Calculations on CsCl-type LiAg (Pm-3m) with PBE yield a Poisson's ratio (Hill average) of 0.349.